Computed values

[LDA] Al2MgO8Sc2Zn (Imm2): avg. distance from Mg to its 4 NNs = 1.975 Å
[PBE] magnesium tin zinc oxide (MgSnZn4O6) (Cm): avg. distance from Mg to its 4 NNs = 2.010 Å, avg. distance from Sn to its 4 NNs = 2.293 Å